We ran DFT-r2SCAN on a Vac_O⁰ center in Ca2MnPtSi2O10 (P2/c) (O-rich limit) and found that its E_f is 1.9 eV.
We ran DFT-HSE06 on YMnTiO4F (Pnma) and found that its formation energy is -3.2 eV atom⁻¹.